DFT results

## rhombohedral ZrHfCa2S6 (#146), neutral interstitial Zr (Zr_{i}), pure-element reservoirs, 30-atom supercell
PET-OMat-S (machine-learned potential) results
formation energy: -1.04 eV

## NiTi2 (Fm-3m), neutral Ni vacancy, 24-atom cell
PBEsol results
mean outward shift of the defect site's first shell of neighbours: -0.091 Å
largest shift of a host atom: 0.091 Å

## triclinic In4P2AsSb (#1), Sn replacing Sb (Sn_{Sb}), substitution level 1/4
PBEsol results
substitution energy: 0.77 eV

## rhombohedral NbTiC2 (#166), P replacing C (P_{C}), substitution level 1/14
TPSS results
density of states within about 0.4 eV of the Fermi level: 0.336 states/eV per atom

## tetragonal Al2GaInSb4 (#121)
SevenNet-0 (machine-learned potential) results
longitudinal speed of sound in a polycrystal: 3.623 km/s
transverse speed of sound in a polycrystal: 1.752 km/s
elastic Debye temperature: 185.2 K

## orthorhombic ZnGeN2 (Pna21), (100) surface, 5.4 Å film
PBEsol results
mean distance to the nearest neighbour: 1.802 Å
distance between the film's outermost nuclei: 3.863 Å
shortest distance between two atoms: 1.763 Å

## SnO, F replacing O (F_{O}) in a sheet, doped with 5.56% fluorine
PBEsol results
height between the outermost atoms: 2.494 Å
mean distance from the doped site to its 4 nearest neighbours: 2.390 Å
change in area per atom: -0.401 %

## monoclinic Pb2P2S7(001) slab (#5), 14.6-Å-thick slab
HSE06@PBE results
ionization energy: 6.37 eV

## L10 CuNi
r2SCAN+rVV10 results
remark: doubtful
density of states within about 0.4 eV of the Fermi level: 1.052 states/eV per atom

## 2H-WSe2, Bi replacing Se (Bi_{Se}), substitution level 1/16
rVV10 results
remark: doubtful: it includes the strain energy of another functional's geometry
substitution energy: 2.37 eV

## orthorhombic Ba2ZnPBi (#46)
PBE+D3 results
remark: doubtful: it includes the strain energy of another functional's geometry
formation energy: -0.79 eV per atom

## Ge2SiN4 (Cc), In substituting for Ge (site 1 of 2), 1 in 8
MACE-MPA-0 (machine-learned potential) results
substitution energy: 1.58 eV

## BaNbMnAs2 (I-4m2)
PBE results
density of states within about 0.2 eV of the Fermi level: 0.468 states/eV per atom
spin polarisation near the Fermi level: -29.55 %
largest spin moment on one atom: 3.237 μB

## monoclinic Mo3TiTe8 (#6), 2D sheet, 1-layer
r2SCAN+rVV10 results
density of states within about 0.2 eV of the Fermi level: 0.397 states/eV per atom

## chalcopyrite GaP0.5As0.5(110) slab (#122), 9.8-Å-thick slab
r2SCAN results
ionization energy: 5.35 eV

## orthorhombic Sb2Se3 (#62), 2D sheet, N = 2 layers
PBE+D3(BJ) results
mean distance to the nearest neighbour: 2.677 Å
height between the outermost atoms: 11.23 Å
mean spacing of the layers: 5.964 Å

## MgCuAl2 (Cmcm), (010) surface, 13.8 Å film
r2SCAN results
work function: 3.67 eV

## TiSnS2TeSe, sheet
PW91 results
density of states within about 0.4 eV of the Fermi level: 0.328 states/eV per atom

## Ti, (10-10) film, about 13 Å thick
PBEsol results
work function: 3.94 eV

## monoclinic ordered WS1.5Se0.5 (#8), 2D sheet, N = 2 layers
PBE results
remark: doubtful: it includes the strain energy of another functional's geometry
cleavage energy: -0.10 J/m²

## orthorhombic NbTaO5 (#26)
MACE-MPA-0 (machine-learned potential) results
energy of mixing from Ta2O5 and Nb2O5 in the Pbam structure: 0.258 meV/atom

## HfTiSi2O8 (Imm2)
r2SCAN+rVV10 results
hole mass (harmonic mean over directions): 1.663 m_e

## cubic ordered Si0.875Ge0.125 (#215), neutral Si-site vacancy (V_{Si}) (next to 4 Si), 32-atom supercell, Si-rich conditions
PBE results
formation energy: 3.45 eV

## trigonal Ta6C2N (#149), neutral C-site vacancy (V_{C}) (site 2 of 2), supercell of 27 atoms
PBE results
density of states within about 0.4 eV of the Fermi level: 0.382 states/eV per atom

## tetragonal Bi2O2Se(101) slab (#139), 7.5-Å-thick slab
LAK results
remark: doubtful: it includes the strain energy of another functional's geometry
surface energy: 0.40 J/m²

## Co2Sb (P4/nmm), neutral O interstitial, 24-atom cell
PBEsol results
remark: doubtful
net spin moment of the cell: 9.576 μB

## orthorhombic ordered NiGe0.5Si0.5 (#25)
PBE results
transverse speed of sound in a polycrystal: 2.312 km/s
elastic Debye temperature: 334.4 K

## InGa5Te6 (Cm), neutral In-on-Ga antisite (site 2 of 5), 36-atom cell, from the pure elements
PBE+D3(BJ) results
formation energy: 0.23 eV

## monoclinic SnZrS2Se2 (#10)
PBE+D3(BJ) results
shear modulus (Hill average): 19.05 GPa
Young's modulus (Hill average): 48.50 GPa
Poisson's ratio (Hill average): 0.273

## PdInSn (P3m1), (11-20) surface, 5.1 Å film
PBE results
work function: 4.19 eV

## rhombohedral AlInO3 (#155), neutral In-site vacancy (V_{In}), pure-element reservoirs, 40-atom supercell
SevenNet-0+D3(BJ) (machine-learned potential) results
formation energy: 7.07 eV

## orthorhombic AlMnVB2(010) slab (#38), 8.7-Å-thick slab
PBE results
remark: doubtful
density of states within about 0.2 eV of the Fermi level: 0.762 states/eV per atom